{"compound": "4H-SiC", "system": "indium incorporated on the silicon sublattice (InSi), 4H polytype, charge 0, spin 1/2, on the hexagonal site of Si, about C1 symmetry, nucleus: C with 3 Si at 1.84 to 1.86 Å and 1 In at 2.13 Å, 3.47 Å from the atom with the most spin", "method": "HSE06", "¹³C Fermi contact term a [MHz]": 14.6, "dipolar ¹³C hyperfine coupling constant T (A∥ = a_iso + 2T) [MHz]": 18.1, "net unpaired spin inside the atomic Voronoi polyhedron [electrons]": 0.178, "PAW-sphere s spin population of the atom [electrons]": 0.005, "p-orbital spin population in the atom's PAW sphere [electrons]": 0.101}
{"compound": "C", "space_group": "Fd-3m", "system": "vacancy (VC), charge -2, spin 1, about C3v symmetry, nucleus: C with 4 C at 1.50 to 1.56 Å, 1.5 Å from the atom with the most spin, mean of 6 alike", "method": "PBEsol on HSE06 geometries", "remark": "not a gapped ground state in this method", "¹³C Fermi contact term a [MHz]": -4.87, "dipolar ¹³C hyperfine coupling constant T (A∥ = a_iso + 2T) [MHz]": 0.88, "net unpaired spin inside the atomic Voronoi polyhedron [electrons]": 0.007}